compound; symmetry; case; functional; energy relative to the unstrained structure [meV per atom]; uniaxial normal stress (compression negative) [GPa]
AuAgN4Te2; P-1; under uniaxial strain of +0.75% in the [010] direction; r2SCAN+D3(BJ); 0.049; 0.049